First-principles data

Compound; System; Theory; Remark; Minimum H-Cu bond distance at the defect site [angstrom]; net μ_spin [μB]
cuprite dicopper oxide; H interstitial paired with a Cl-for-O substitution (Hᵢ–Cl_O), q = -2, point group C1; r2SCAN; the structure may be metastable in r2SCAN; 1.546; 0